DFT results

formula, space group, functional, result
VTiTa2N4, P4mm, MACE-MPA-0 (machine-learned potential), lowest optical phonon at the zone centre (negative if imaginary) 70.50 cm⁻¹
Sc3ZnGa2, P4/mmm, DFT (r2SCAN), "resistivity times mean free path, ρλ (along c) 35.88 10⁻¹⁶ Ω m²"